1. YCuS2 (P3m1), (11-20) surface, film 7.7 angstroms in thickness: hybrid DFT (HSE06) specific surface energy 0.7 J m⁻²
2. PbCd4Te5 (Imm2), (100) surface, 4.6 Å film: DFT (LDA) (remark: doubtful: it includes the strain energy of another functional's geometry) specific surface energy 0.3 J m⁻²
3. Y2RhZn6 (P-3m1), (11-20) surface, film 8.4 angstroms in thickness: DFT-PBEsol specific surface energy 1.4 J m⁻²
4. B-tantala, (110) surface, film 9.1 angstroms in thickness: HSEsol (remark: doubtful: it includes the strain energy of another functional's geometry) specific surface energy 1.1 J m⁻²
5. ordered CdSe0.4Te0.6 (Imm2), (100) surface, film 6.7 angstroms in thickness: DFT (r2SCAN) specific surface energy 0.3 J m⁻²
6. HfRh6Al5 (Cmmm), (010) surface, film 18.9 angstroms in thickness: DFT (r2SCAN) specific surface energy 1.9 J m⁻²
7. TaCoCuAl (F-43m), (110) surface, film 10.5 angstroms in thickness: DFT (r2SCAN) specific surface energy 2.3 J m⁻²
8. LaPtRhGe2 (P4/nmm), (100) surface, film 4.3 angstroms in thickness: DFT (r2SCAN) specific surface energy 1.3 J m⁻²
9. Ca2BiSb (R3m), (11-20) surface, film 7.3 angstroms in thickness: hybrid DFT (HSE06) (remark: doubtful: it includes the strain energy of another functional's geometry) specific surface energy 0.7 J m⁻²
10. Ba9Ga4 (I4/m), (110) surface, 9.4 Å film: MACE-MPA-0 (machine-learned potential) specific surface energy 0.4 J m⁻²
11. VMo3 (Immm), (010) surface, 6.5 Å film: PET-MAD-S 1.6 (machine-learned potential) specific surface energy 3.0 J m⁻²
12. ordered Sc0.25In0.25Al0.5N (P3m1), (11-20) surface, film 5.0 angstroms in thickness: DFT (r2SCAN) specific surface energy 1.7 J m⁻²
13. Ca2Ni (Cmcm), (001) surface, 6.0 Å film: DFT (LDA) (remark: doubtful: it includes the strain energy of another functional's geometry) specific surface energy 0.7 J m⁻²
14. Ni6BSn2 (Fm-3m), (111) surface, 17.4 Å film: DFT-PBEsol specific surface energy 1.4 J m⁻²
15. Pt2PdNi3 (P3m1), (11-20) surface, film 8.0 angstroms in thickness: hybrid DFT (HSE06) (remark: doubtful: it includes the strain energy of another functional's geometry) specific surface energy 1.8 J m⁻²
16. ordered InP0.25Sb0.75 (R3m), (11-20) surface, film 4.5 angstroms in thickness: DFT-PBEsol specific surface energy 0.4 J m⁻²